TaNb2B6 in P6/mmm, (10-13) surface by r2SCAN+rVV10 -> surface energy 2.1 J/m2
LaPdSi2(131) in Cmcm, No. 63 by r2SCAN meta-GGA -> surface energy 1.1 J/m2
CdSO4 in Cmcm, (021) surface by r2SCAN meta-GGA -> surface energy 0.5 J/m2
Si5Sr4Zn3(0001) in P63/mmc, No. 194 by r2SCAN meta-GGA -> surface energy 1.1 J/m2
F6Li3Zn(01-15) in R3, No. 146 by r2SCAN+rVV10 -> surface energy 0.5 J/m2
CuInSSe(11-1) in Cc, No. 9 by r2SCAN meta-GGA -> surface energy 0.5 J/m2
Zr3ON in R-3, (11-23) surface by r2SCAN meta-GGA -> surface energy 1.8 J/m2
ordered CdGeAs1.5P0.5(11-1) in C2, No. 5 by r2SCAN meta-GGA -> surface energy 0.6 J/m2
AlCNbTi(0001) in P-3m1, No. 164 by r2SCAN meta-GGA -> surface energy 2.3 J/m2
Hf2Mn(111) in Fd-3m, No. 227 by r2SCAN meta-GGA -> surface energy 2.0 J/m2
MgS7Sc4(001) in Cm, No. 8 by r2SCAN+rVV10 (remark: may be polar) -> surface energy 0.8 J/m2
LaRbS4(110) in P4/nbm, No. 125 by r2SCAN meta-GGA -> surface energy 0.3 J/m2
ordered Zr0.5Ti0.5S3(102) in Pm, No. 6 by r2SCAN+rVV10 -> surface energy 0.3 J/m2
CaIn(211) in Pm-3m, No. 221 by r2SCAN+rVV10 -> surface energy 0.9 J/m2
tetragonal rutile O2Sn(310) by r2SCAN meta-GGA -> surface energy 1.6 J/m2
B6Li(100) in Pm-3m, No. 221 by r2SCAN meta-GGA (remark: perhaps lowered by a distortion) -> surface energy 1.3 J/m2
Ag2Se3Si(010) in Cc, No. 9 by r2SCAN meta-GGA -> surface energy 0.4 J/m2
MgCd4Se5 in I-4, (210) surface by r2SCAN+rVV10 -> surface energy 0.5 J/m2
Nb4W2Mo3 in P-3m1, (12-33) surface by r2SCAN meta-GGA -> surface energy 3.1 J/m2
Mn3Si in I-4, (101) surface by r2SCAN meta-GGA -> surface energy 1.7 J/m2
MgZnSnO4 in Imma, (101) surface by r2SCAN meta-GGA -> surface energy 1.3 J/m2
SrZnBi2 in I4/mmm, (105) surface by DFT (PBEsol) -> surface energy 0.5 J/m2
Rb2Te3(011) in Pnma, No. 62 by r2SCAN+rVV10 -> surface energy 0.2 J/m2
MnSb2Sr(101) in P4/nmm, No. 129 by r2SCAN meta-GGA -> surface energy 0.6 J/m2